Simulation summary

PBE run on ordered Hf0.5Zr0.5O2 [P-4m2] finished: theoretical direct band gap = 4.337 eV